## Ca3SnF2 in Cmcm, -0.8% biaxial strain in the (001) plane
DFT-PBEsol results
remark: doubtful
static dielectric constant: 24

## Zn₃AsCl₃ in Pm
DFT-PBEsol results
remark: doubtful
static dielectric constant: 9

## ZnGeP₂ in Pna2₁
DFT-PBEsol results
remark: doubtful
static dielectric constant: 13
experiment: ZnGeP2 (chalcopyrite, I-42d): static permittivity 11.48

## KCaYF₆ in P6̄
DFT-PBEsol results
static dielectric constant: 10